First-principles data

formula; system; method; remark; O 1s XPS binding energy shift (initial-state approximation) referenced to the mean of all O sites in the defect-free film [eV]; change in the atom's initial-state O 1s binding energy on introducing the defect [eV]
amorphous InGaZnO4 of low density (5.53 g/cm³); "O atom (bonded to 1 In, 1 Ga and 1 Zn; 3.03 Å from the defect) at an O vacancy holding two H (charge 0; as two H on metals; the missing O was bonded to 1 In, 1 Ga and 1 Zn; nearest metals Zn at 2.6 Å, In at 2.6 Å, Ga at 2.7 Å, Zn at 2.9 Å and Zn at 3.2 Å)"; r2SCAN; "not checked against measurements; a learned potential made the glass; with the core hole its sign may differ"; -0.03; 0.05